{"compound": "a Si dangling bond (backed by three C) with added Br near the interface of nitrided SiO2 on the polar faces of 4H-SiC", "system": "0.7 Å into the 4H-SiC from interface 1, the Si face, (0001), of 4H-SiC against nitrided SiO2", "method": "HSE06", "remark": "one site in one model; shallow levels aren't counted; a lower structure may be missing; its depth differs with its charge", "stable net charge throughout the forbidden gap of the 4H polytype of SiC [e]": 0.00}
{"compound": "H_i near the Al₂O₃/4H-SiC(0001) interface", "system": "d = 0.2 Å into a-Al₂O₃, interface 2 (4H-SiC C face, (0001̄)), 1C bonded at charge +1, 1C bonded at charge -1", "method": "TASK", "remark": "one site in one model; shallow levels aren't counted; includes a wider rearrangement of the stack", "stable net charge throughout the forbidden gap of the 4H polytype of SiC [e]": -1}